Within r²SCAN, an O atom (bonded to 1 In and 2 Ga; 2.30 Å from the defect) at interstitial H (charge +1; as a hydroxyl; nearest metals Ga at 2.4 Å, Zn at 2.5 Å, Zn at 2.7 Å, Zn at 2.8 Å and Ga at 2.9 Å) in a-InGaZnO₄ (remark: not checked against measurements; a learned potential made the glass; includes a lasting rearrangement of the glass; without the cell's charged background, about 0.2 eV higher per unit of positive charge; with the core hole its sign may differ) is found to have an initial-state ΔBE(O 1s) vs. the O mean in the defect-free film of 0.13 eV and an initial-state chemical shift of the O 1s XPS binding energy from the same atom's defect-free value of 0.00 eV.